Calculated properties

Compound; Case; Theory; Remark; Change in electron Schottky barrier height on polarization reversal (P away from minus toward the electrode) [eV]; Effective screening length λ_eff [angstrom]
a shorted capacitor of polar (Pca21) HfO2 (111) between Ru(0001) electrodes; 6 cation planes thick, hcp Ru strained to fit the film, abrupt single-domain model, polarization counted from cubic fluorite, with 1/2 F added for each outermost cation at its top interface, at the bottom electrode; r²SCAN+rVV10; "this method missed its lab check; includes any change in the interface's bonding"; -0.18; -0.025